Crystal  Symmetry  System  Functional  Result
Ba2Os3Si5  Ibam  (010) surface  r2SCAN  work function 2.74 eV
CuIn$_4$N$_4$  P$\bar{6}$m2, No. 187  -  r2SCAN  density 6.40 g/cm³; energy above competing phases 185 meV/atom; cohesive energy 3.52 eV/atom; states at Fermi level 0.12 per eV per atom